Simulation summary

orthorhombic B$_2$Mo$_2$Os [Pnnm] by r2SCAN, from the Fermi surface → average plasma frequency 3.77 eV